DFT results

* gaseous SnH3(OSiMe3)⁻, doublet, anion of: trihydrido(trimethylsiloxo)tin: ωB97X-D3(BJ) highest Hirshfeld spin population ρ_spin of an individual monatomic H ligand on the central Sn 0.19, Hirshfeld spin population on the trimethylsiloxo ligand 0.17